| Crystal | Space group | Theory | Calculated band gap [eV] |
|---|---|---|---|
| YRu | No. 221 | rev-vdW-DF2 | 0.00 |
| Sc3YO6 | No. 156 | DD-r2SCANH | 5.94 |